Simulation summary

r²SCAN+rVV10 run on α-cristobalite SiO2(101) with 4.9 single silanols per nm², band of the O-H stretch of hydrogen-bonded OH bonded to Hf and Si (mixed with the O-H stretch of hydrogen-bonded OH bonded to Si; one mode per cell) at the reacting site after the step O-HfI3* + H2O → O-HfI2(OH)* + HI (earlier: HfI4 binds at O-H and loses I as HI), 1.6 nm² cell (remark: not checked against measurements; the product may have lower forms) finished: IIR per cell (E ⊥ surface) = 95 km/mol
GGA-PBEsol run on otherwise H-covered Si(001)-2×1, band of the umbrella of GeH3 bonded to Sn (one mode per cell) at the reacting site after the step Ge2H6(g) → GeH3* + GeH3* (at the two atoms of one dimer (bare Si and bare Sn)), 2.4 nm² cell (remark: not checked against measurements; the product may have lower forms; rough, from few k-points) finished: sum of the two in-plane components of the infrared intensity per cell = 260 km/mol
r²SCAN+rVV10 run on (0001) face of beta-Si3N4 carrying 6.0 NH2 sites and 6.0 NH sites per nm², band of the wag of CH2 bonded to C and Ru (the lower in wavenumber of 2 such; one mode per cell) at the reacting site after the step Ru(dmbd)(CO)3 → Ru(dmbd)(CO)2* + CO (dmbd = 2,3-dimethylbutadiene), 1.5 nm² surface cell (remark: not checked against measurements; the product may have lower forms) finished: IIR per cell (E ⊥ surface) = 2.5 km/mol
r²SCAN+rVV10 run on hydroxylated α-Al2O3(0001) (15.3 bridging OH/nm²), band of the Al-O stretch of OH bonded to two Al and Ru (one mode per cell) at the reacting site after the step O-H* + RuCp2 → O-Ru(C5H5)* + CpH, 1.4 nm² surface cell (remark: not checked against measurements; the product may have lower forms; less sure, as it couples to atoms that were held) finished: IIR per cell (E ⊥ surface) = 66 km/mol